Calculated properties

[r²SCAN+rVV10] Mo (110) on WO₃ (1̄01) (monoclinic tungsten trioxide structure): interfacial separation = 1.54 Å